At the HSE level, CaCrNbO6Y (#7) shows a computed lowest direct bandgap of 1.53 eV and a computed E_gap with SO coupling of 1.32 eV.

At the HSE level, RbAl7O2N6 (Cmc21) shows a computed lowest direct bandgap of 4.82 eV.